Calculated properties

compound; space group; functional; remark; result
cubic Laves phase CuBe2; -; r2SCAN; not checked against measurements; "share of the projected density of states at the Fermi level (Cu s orbitals) 12 %; share of the projected density of states at the Fermi level (Cu p orbitals) 13 %; share of the projected density of states at the Fermi level (Cu d orbitals) 21 %; share of the projected density of states at the Fermi level (Be s orbitals) 12 %; share of the projected density of states at the Fermi level (Be p orbitals) 42 %"
Heusler MgNi2In; -; r2SCAN; not checked against measurements; "share of the projected density of states at the Fermi level (Mg s orbitals) 2 %; share of the projected density of states at the Fermi level (Mg p orbitals) 1 %; share of the projected density of states at the Fermi level (Ni s orbitals) 6 %; share of the projected density of states at the Fermi level (Ni p orbitals) 3 %; share of the projected density of states at the Fermi level (Ni d orbitals) 64 %; share of the projected density of states at the Fermi level (In s orbitals) 3 %"
A15 Mo3Ge; -; r2SCAN; not checked against measurements; "share of the projected density of states at the Fermi level (Mo s orbitals) 2 %; share of the projected density of states at the Fermi level (Mo p orbitals) 2 %; share of the projected density of states at the Fermi level (Mo d orbitals) 90 %; share of the projected density of states at the Fermi level (Ge p orbitals) 5 %; share of the projected density of states at the Fermi level (Ge d orbitals) 1 %"
A15 Mo3Al; -; r2SCAN; not checked against measurements; "share of the projected density of states at the Fermi level (Al s orbitals) 1 %; share of the projected density of states at the Fermi level (Al p orbitals) 9 %; share of the projected density of states at the Fermi level (Al d orbitals) 1 %; share of the projected density of states at the Fermi level (Mo s orbitals) 1 %; share of the projected density of states at the Fermi level (Mo p orbitals) 3 %; share of the projected density of states at the Fermi level (Mo d orbitals) 86 %"
LiNi2Si; Fm-3m; r2SCAN; not checked against measurements; "share of the projected density of states at the Fermi level (Li s orbitals) 1 %; share of the projected density of states at the Fermi level (Li p orbitals) 1 %; share of the projected density of states at the Fermi level (Ni s orbitals) 6 %; share of the projected density of states at the Fermi level (Ni p orbitals) 3 %; share of the projected density of states at the Fermi level (Ni d orbitals) 67 %; share of the projected density of states at the Fermi level (Si s orbitals) 2 %"
NiAs-type IrSn; P63/mmc; r2SCAN; not checked against measurements; "share of the projected density of states at the Fermi level (Ir s orbitals) 4 %; share of the projected density of states at the Fermi level (Ir p orbitals) 2 %; share of the projected density of states at the Fermi level (Ir d orbitals) 55 %; share of the projected density of states at the Fermi level (Sn s orbitals) 7 %; share of the projected density of states at the Fermi level (Sn p orbitals) 31 %; share of the projected density of states at the Fermi level (Sn d orbitals) 1 %"
NbRh3; Pm-3m; r2SCAN; not checked against measurements; "share of the projected density of states at the Fermi level (Nb s orbitals) 3 %; share of the projected density of states at the Fermi level (Nb p orbitals) 1 %; share of the projected density of states at the Fermi level (Nb d orbitals) 12 %; share of the projected density of states at the Fermi level (Rh s orbitals) 3 %; share of the projected density of states at the Fermi level (Rh p orbitals) 4 %; share of the projected density of states at the Fermi level (Rh d orbitals) 77 %"
Zr2Ni2Sn; P4/mbm; r2SCAN; "not checked against measurements; the lattice has imaginary phonons at 295 K in one or more functionals"; "share of the projected density of states at the Fermi level (Zr s orbitals) 4 %; share of the projected density of states at the Fermi level (Zr p orbitals) 2 %; share of the projected density of states at the Fermi level (Zr d orbitals) 51 %; share of the projected density of states at the Fermi level (Ni s orbitals) 3 %; share of the projected density of states at the Fermi level (Ni p orbitals) 6 %; share of the projected density of states at the Fermi level (Ni d orbitals) 25 %"
D022 NbPd3; -; r2SCAN; not checked against measurements; "share of the projected density of states at the Fermi level (Nb s orbitals) 4 %; share of the projected density of states at the Fermi level (Nb p orbitals) 2 %; share of the projected density of states at the Fermi level (Nb d orbitals) 56 %; share of the projected density of states at the Fermi level (Pd s orbitals) 5 %; share of the projected density of states at the Fermi level (Pd p orbitals) 6 %; share of the projected density of states at the Fermi level (Pd d orbitals) 28 %"
Mg2Ni3Si; R-3m; r2SCAN; not checked against measurements; share of the projected density of states at the Fermi level (Si p orbitals) 17 %
ScCu2Si2; I4/mmm; r2SCAN; not checked against measurements; "share of the projected density of states at the Fermi level (Cu s orbitals) 1 %; share of the projected density of states at the Fermi level (Cu p orbitals) 6 %; share of the projected density of states at the Fermi level (Cu d orbitals) 14 %"
Mg2Ni3P; R-3m; r2SCAN; not checked against measurements; "share of the projected density of states at the Fermi level (Mg s orbitals) 7 %; share of the projected density of states at the Fermi level (Mg p orbitals) 6 %; share of the projected density of states at the Fermi level (Ni s orbitals) 10 %; share of the projected density of states at the Fermi level (Ni p orbitals) 11 %; share of the projected density of states at the Fermi level (Ni d orbitals) 52 %; share of the projected density of states at the Fermi level (P s orbitals) 3 %"